Computed values

r²SCAN predicts that δ′-NbN in P63/mmc (+1.6% biaxial strain in the (0001) plane) has a lowest optical phonon frequency at Γ (imaginary shown as negative) of 160.3 1/cm. PET-OMat-S (machine-learned potential) predicts that rhombohedral Sb (+1.5% strain along the [0001] axis, no transverse cell relaxation) has a lowest optical phonon frequency at Γ (imaginary shown as negative) of 119.4 1/cm. PBE+D3(BJ) predicts that trigonal HfSnSSe₃ in P3m1 (under 1.5 GPa pressure) has a lowest optical phonon frequency at Γ (imaginary shown as negative) of 30.23 1/cm. r²SCAN predicts that L10 AuCu ((001) plane strained biaxially by +0.5%) has a lowest optical phonon frequency at Γ (imaginary shown as negative) of 137.3 1/cm. r²SCAN predicts that a 2D sheet of CdBr₂ (in-plane strain: +1.5%, biaxial) has a lowest optical phonon frequency at Γ (imaginary shown as negative) of 74.69 1/cm. GGA-PBE predicts that tetragonal Ba₂ScTaO₆ in P4/mmm ((001) plane strained biaxially by -1.2%) has a lowest optical phonon frequency at Γ (imaginary shown as negative) of 32.40 1/cm. MACE-MPA-0 (machine-learned potential) gives SrHgPI in Pmm2 a lowest optical phonon frequency at Γ (imaginary shown as negative) of 35.36 1/cm. r²SCAN predicts that BaSnN3 in Pm-3m (at 6 GPa) has a lowest optical phonon frequency at Γ (imaginary shown as negative) of 134.3 1/cm. GGA-PBE gives PbSb2O6-type SrSb₂O₆ ((0001) plane strained biaxially by +3%) a lowest optical phonon frequency at Γ (imaginary shown as negative) of 112.6 1/cm and a mean electronic dielectric constant ε_∞ of 3.620. PBE+D3(BJ) gives 1T-HfSe₂ ((0001) plane strained biaxially by -1.5%) a lowest optical phonon frequency at Γ (imaginary shown as negative) of 97.45 1/cm. r²SCAN predicts that orthorhombic TiO₂ in Pnma has a lowest optical phonon frequency at Γ (imaginary shown as negative) of 41.10 1/cm, a mean electronic dielectric constant ε_∞ of 4.009 and an orientationally averaged refractive index in the long-wavelength limit of 2.002. In experiments on TiO2 (anatase, I41/amd), the refractive index is 2.6 (at 589 nm, single listed index). In experiments on TiO2 (rutile, P42/mnm), the electronic permittivity is 7.37 (weighted mean over directions). GGA-PBEsol predicts that B6P in R-3m has a lowest optical phonon frequency at Γ (imaginary shown as negative) of 323.9 1/cm, a mean electronic dielectric constant ε_∞ of 7.613, an orientationally averaged refractive index in the long-wavelength limit of 2.759 and a double refraction (n_e − n_o) of 0.002. In experiments on it, the refractive index is 2.8 (at 589 nm, in the basal plane, 300 K). PET-OMat-S (machine-learned potential) gives rhombohedral Ag₂CuAl₂ in R3m a lowest optical phonon frequency at Γ (imaginary shown as negative) of 51.53 1/cm. SevenNet-l3i5 (machine-learned potential) gives TiCo2NiSi2 in Pmn21 a lowest optical phonon frequency at Γ (imaginary shown as negative) of 75.71 1/cm. GGA-PBEsol gives monoclinic ordered GeS₀.₅Te₀.₅ in Pm (applied [001]–[010] shear of +4.5%) a lowest optical phonon frequency at Γ (imaginary shown as negative) of 56.09 1/cm. LDA predicts that trigonal HgMnS₂ in P3m1 (remark: not the ground state) has a lowest optical phonon frequency at Γ (imaginary shown as negative) of 35.23 1/cm.